Simulation summary

A (100)-oriented film of strontium scandium phosphide SrScP (about 10 Å thick (on the ordered crystal's own axes), with Sn for the outermost Sc) was studied in DFT-PBEsol, where its workfunction equals 3.29 eV.
Within DFT (r2SCAN), the (0001) face of D019 MoIr3 (8.7 Å film) is found to have a workfunction of 5.37 eV.
The (11-20) face of intermetallic Sc4InAl in No. 187 (9.8 Å film) was studied in SOGGA, where its workfunction equals 3.73 eV.
The (11-20) surface of BaNi2Ge in R-3m (8.2 Å film) was studied in hybrid DFT (HSE06), where its workfunction equals 2.84 eV.
Within DFT (r2SCAN), a (010) film of VHf3NbC5 (about 9 Å thick (on the ordered crystal's own axes), with W for the outermost Nb) is found to have a workfunction of 3.65 eV.
Within DFT (r2SCAN), the (010) face of hafnium titanium nitride HfTi4N5 in No. 71 (6.4 Å film) is found to have a workfunction of 2.59 eV.
Within DFT (LDA), a (001)-oriented film of rhenium telluride ReTe2 (about 13 Å thick) is found to have a workfunction of 4.80 eV.
Within r²SCAN+SOC, the (001) face of intermetallic Mg4YAg in No. 51 (22.9 Å film) is found to have a workfunction of 3.36 eV.
The (100) face of palladium silicide Pd2Si in No. 129 (7.4 Å film) was studied in TM, where its workfunction equals 4.53 eV. Experimentally, Pd2Si (P-62m) has a work function of 5.1 eV.
Within HSEsol, a (110)-oriented film of intermetallic MoIr (about 10 Å thick ({100} on the underlying cubic axes), with Cu for the outermost Ir) is found to have a workfunction of 3.99 eV.
Within DFT (LDA), the (001) surface of TaV2Si6 in C222 (12.8 Å film) is found to have a workfunction of 4.32 eV.
The (10-10) face of kotulskite (PdTe) in No. 194 (3.6 Å film) was studied in hybrid DFT (HSE06), where its workfunction equals 4.91 eV.